Computed values

Calculations on the removal of one surface atom as SiI(g) on Si(100)-(2×1):H (one H on each dimer atom) with 0.8 H per nm² replaced by I (1.18 nm² surface cell) with rev-vdW-DF2//r2SCAN+rVV10 (remark: not checked against measurements; an upper bound) yield a removal energy at the easiest site found, with any ligands taken from the surface of 5.94 eV.